## IrF6 + N2H4 → Ir(NH2NH)F5 + HF (gas-phase protonolysis)
PW6B95-D3(BJ) on a saddle from the learned potential OrbMol-v2 results
remark: not checked against measurements; DFT didn't confirm this saddle; strong spin-orbit coupling is left out
transition-state electronic energy relative to the separated reactants (doublet path, step 2 of 2): -87.0 kJ/mol

## gas-phase oxidative addition of HCl to NiCl2 to form NiHCl3
r2SCAN-D4 on a saddle from the learned potential OrbMol-v2 results
remark: not checked against measurements; DFT didn't confirm this saddle
transition-state electronic energy relative to the separated reactants (triplet path): 173.1 kJ/mol

## metathesis reaction PtCl2(CO)2 + Si2H6 → PtHCl(CO)2 + SiH3SiH2Cl in the gas phase
r2SCAN-D4 on a saddle from the learned potential OrbMol-v2 results
remark: not checked against measurements; DFT didn't confirm this saddle
relative electronic energy ΔE of the singlet TS (separated reactants as zero): 100.1 kJ/mol

## the gas-phase insertion WO2Cl2 + SiF2 → WO2(SiClF2)Cl
PW6B95-D3(BJ) on a saddle from the learned potential OrbMol-v2 results
remark: not checked against measurements; DFT didn't confirm this saddle
relative electronic energy ΔE of the singlet TS (separated reactants as zero): -11.4 kJ/mol

## gas-phase protolysis RhCp(CO)2 + HCl → RhCl(CO)2 + CpH
r2SCAN-D4 on a saddle from the learned potential OrbMol-v2 results
remark: not checked against measurements; DFT didn't confirm this saddle
relative electronic energy ΔE of the singlet TS (separated reactants as zero): 64.9 kJ/mol

## the gas-phase oxidative addition RhCl3 + NH3 → RhH(NH2)Cl3
ωB97M-V on a saddle from the learned potential OrbMol-v2 results
remark: not checked against measurements; DFT didn't confirm this saddle; a ground state's spin is unsure
relative electronic energy ΔE of the singlet TS (separated reactants as zero): 128.0 kJ/mol

## gas-phase oxidative addition of H2 to NiCl2 to form NiH2Cl2
r2SCAN-D4 on a saddle from the learned potential OrbMol-v2 results
remark: not checked against measurements; DFT didn't confirm this saddle
transition-state electronic energy relative to the separated reactants (quintet path, step 1 of 2): 459.6 kJ/mol
transition-state electronic energy relative to the separated reactants (quintet path, step 2 of 2): 337.3 kJ/mol

## gas-phase oxidative addition of H2 to MoCl4 to form MoH2Cl4
ωB97M-V on a saddle from the learned potential OrbMol-v2 results
remark: not checked against measurements; DFT didn't confirm this saddle
transition-state electronic energy relative to the separated reactants (triplet path): 264.5 kJ/mol

## gas-phase ligand-exchange reaction WF6 + SiH3N(CH3)2 → W(N(CH3)2)F5 + SiH3F
r2SCAN-D4 on a saddle from the learned potential OrbMol-v2 results
remark: not checked against measurements; DFT didn't confirm this saddle
relative electronic energy ΔE of the singlet TS (separated reactants as zero): 15.2 kJ/mol

## gas-phase reaction Si(CH3)3(N(CH3)2) + HOSiH2OSiH2OH → Si(CH3)3(OSiH2OSiH2OH) + HN(CH3)2, path: proton relay through the neighboring OH; second reactant: a molecular model of a pair of neighbouring silanols; surface modeled: silica
ωB97M-V on a saddle from the learned potential OrbMol-v2 results
remark: not checked against measurements; DFT didn't confirm this saddle; the direct proton transfer may be lower
relative electronic energy ΔE of the singlet TS (separated reactants as zero): 21.0 kJ/mol

## the gas-phase oxidative addition MoCp2 + H2 → MoH2Cp2
r2SCAN-D4 on a saddle from the learned potential OrbMol-v2 results
remark: not checked against measurements; DFT didn't confirm this saddle
relative electronic energy ΔE of the singlet TS (separated reactants as zero): 38.8 kJ/mol

## metathesis reaction RuOF4 + AlCl3 → RuOClF3 + AlCl2F in the gas phase
ωB97M-V on a saddle from the learned potential OrbMol-v2 results
remark: not checked against measurements; DFT didn't confirm this saddle
electronic energy of the transition state for step 1 of 2 on the singlet pathway relative to the separated reactants: -69.3 kJ/mol

## gas-phase ligand exchange SiH(N(CH3)2)3 + Al(CH3)3 → Si(CH3)(N(CH3)2)3 + AlH(CH3)2
ωB97M-V on a saddle from the learned potential OrbMol-v2 results
remark: not checked against measurements; DFT didn't confirm this saddle
relative electronic energy ΔE of the singlet TS (separated reactants as zero): 40.7 kJ/mol

## gas-phase ligand exchange MoO2Br2 + Al(N(CH3)2)3 → MoO2(N(CH3)2)Br + Al(N(CH3)2)2Br
PW6B95-D3(BJ) on a saddle from the learned potential OrbMol-v2 results
remark: not checked against measurements; DFT didn't confirm this saddle
electronic energy of the transition state for step 2 of 2 on the singlet pathway relative to the separated reactants: -108.5 kJ/mol

## formation of RuF4 and CO2 from RuOF4 and CO by gas-phase O-atom transfer
ωB97M-V on a saddle from the learned potential OrbMol-v2 results
remark: not checked against measurements; DFT didn't confirm this saddle
relative electronic energy ΔE of the singlet TS (separated reactants as zero): 128.4 kJ/mol
transition-state electronic energy relative to the separated reactants (quintet path): 174.5 kJ/mol

## the gas-phase insertion TiBr4 + SiF2 → Ti(SiBrF2)Br3
ωB97M-V on a saddle from the learned potential OrbMol-v2 results
remark: not checked against measurements; DFT didn't confirm this saddle
electronic energy of the transition state for step 1 of 2 on the singlet pathway relative to the separated reactants: -2.4 kJ/mol
electronic energy of the transition state for step 2 of 2 on the singlet pathway relative to the separated reactants: -39.9 kJ/mol